1. In₂Te₂Se (space group No. 9): r2SCAN+rVV10 m_e* 0.16 m0
2. kieserite (MgSO₄·H₂O): DFT (r2SCAN) m_e* 0.51 m0
3. Fr₃KH₄ (space group No. 65): r2SCAN+rVV10 m_e* 0.45 m0
4. Zn3MnCr8Se16 (space group R3m): DFT (r2SCAN) m_e* 0.61 m0
5. RbTlClF (space group P3m1): r2SCAN+rVV10 m_e* 1.00 m0
6. Ba₂SrCaSb₂O (space group No. 71): r2SCAN+rVV10 m_e* 0.22 m0
7. Ba₂HgO₂Br₂ (space group No. 12): r2SCAN+rVV10 m_e* 0.57 m0
8. Cs2NaYCl6 (space group Fm-3m): r2SCAN+rVV10 m_e* 1.80 m0